We ran r2SCAN+D3(BJ) on B2 TiRu (space group Pm3̄m) and found that its DOS near EF (about ±0.4 eV) is 0.247 states/eV per atom.
When a neutral Cu monovacancy in rhombohedral Pt₂Cu₂Al (space group R3̄m) (calculated in a cell of 35 atoms) is calculated with rev-vdW-DF2, the DOS near EF (about ±0.4 eV) is 0.615 states/eV per atom.
We ran HSE06 on TaPt9Ga2 (space group P4/mmm) and found that its DOS near EF (about ±0.4 eV) is 0.334 states/eV per atom.
When trigonal Mg₃Pd₄In₂ (space group P3̄m1) is calculated with PBEsol, the DOS near EF (about ±0.4 eV) is 0.373 states/eV per atom.
We ran HSEsol on fcc Au and found that its DOS near EF (about ±0.4 eV) is 0.234 states/eV per atom.
We ran PBEsol on Y replacing Gd in tetragonal GdCoC (space group P4₂/mmc) (dopant: Y, 25%) and found that its DOS near EF (about ±0.4 eV) is 0.731 states/eV per atom, its spin polarisation in the vicinity of the Fermi level is 17.18 %, its total magnetic moment per cell is 20.25 Bohr magnetons and its maximum site-projected spin moment is 6.908 Bohr magnetons.
When Al replacing Ge in trigonal Zr₃Fe₃NiGe₂ (space group P31m) (substituted fraction x = 1/6) is calculated with r2SCAN, the DOS near EF (about ±0.4 eV) is 0.664 states/eV per atom, the spin polarisation in the vicinity of the Fermi level is -26.65 %, the total magnetic moment per cell is 21.8 Bohr magnetons and the maximum site-projected spin moment is 2.874 Bohr magnetons.
When a neutral Al monovacancy (next to 6 Al and 6 Cu) in rhombohedral Ag₂Cu₃Al₂ (space group R3m) (calculated in a cell of 28 atoms) is calculated with r2SCAN, the DOS near EF (about ±0.4 eV) is 0.295 states/eV per atom.
When a neutral Cr vacancy in Ti2CrCN2 (space group I4mm) (30-atom cell) is calculated with r2SCAN (remark: not the ground state), the DOS near EF (about ±0.4 eV) is 0.174 states/eV per atom, the spin polarisation in the vicinity of the Fermi level is -6.69 %, the total magnetic moment per cell is 10.97 Bohr magnetons and the maximum site-projected spin moment is 2.353 Bohr magnetons.
When neutral antisite Cu on the Si sublattice in tetragonal LuCu₂Si₂ (space group I4/mmm) (calculated in a cell of 25 atoms) is calculated with PBEsol, the DOS near EF (about ±0.4 eV) is 0.283 states/eV per atom.
We ran PBEsol on Sb replacing Si (4-fold site) in orthorhombic MgLa₂Zn₄Si₃ (space group C222) (substituted fraction x = 1/9) (remark: doubtful) and found that its DOS near EF (about ±0.4 eV) is 0.373 states/eV per atom.
When a neutral Ga vacancy in La3In3Ga (space group P-1) (28-atom cell) is calculated with HSE06, the DOS near EF (about ±0.4 eV) is 0.711 states/eV per atom.